Simulation summary

## rhombohedral Y3MoSe6 in R-3, no. 148
SOGGA results
remark: doubtful: it includes the strain energy of another functional's geometry
energy of formation: -1.34 eV/atom

## tetragonal Mg4Ta2Ni3Pd3 in P4/mmm, no. 123, using the Mg4Ta2Pd3Pt3 cell parameters
hybrid DFT (HSE06) results
calculated band gap: 0.00 eV